| crystal | space group | theory | electron band mass [m_e] |
|---|---|---|---|
| SrHfP2O8 | P-3 | r²SCAN | 0.72 |